First-principles data

With LAK ΔSCF on r2SCAN geometries, we obtain for a Ti atom (bonded to 5 N at 2.03 to 2.13 Å and 1 O at 2.14 Å; bonded to the added O; 2.2 Å into the electrode from the electrode's outer plane) at interstitial O (2.3 Å into the electrode from the electrode's outer plane) in a stack of O-enriched TiN(001)/monoclinic HfO2(010)/TiN(001) heterostructure (O excess of 3.7 nm⁻²) (remark: atoms' shifts narrowly missed their lab check; one small model of the interface; includes a wider rearrangement of the stack; atoms move off their sites) a ΔBE (Ti 2p, same atom, with defect minus without) of 0.12 eV.